First-principles data

GGA-PBEsol gives Zr2Nb2C3 (C2/m) an energy of formation of -0.8 eV/atom.
optB88-vdW gives TiRe2S4Se2 (P3m1) (at 2 GPa) a density of states within about 0.2 eV of the Fermi level of 0.632 states/eV per atom.
PET-MAD-S 1.6 (machine-learned potential) predicts that Ca₂Rh₃Zn (R3̄m, #166) (remark: without LO-TO splitting) has a top optical phonon of 258 cm-1.
r²SCAN predicts that CrCo7 (P4/mmm) (+3% biaxial strain in the (001) plane) (remark: doubtful) has an energy relative to the unstrained cell of 7.631 meV/atom and a mean in-plane stress, positive in tension of 3.475 GPa.
HISS gives Pd₇Cd (Fm3̄m, #225) a calculated band gap of 0.0 eV.
HSE03 gives TiMo₃ (Immm, #71) a calculated band gap of 0.0 eV.
HSEsol predicts that Sc2PdSb3 (P-4m2) (+1.5% biaxial strain in the (001) plane) has a density of states within about 0.2 eV of the Fermi level of 0.458 states/eV per atom.
GGA-PBEsol gives AuInGa₄Se₈ (P4̄2m, #111) a lowest optical phonon at the zone centre (negative if imaginary) of 29.03 cm⁻¹.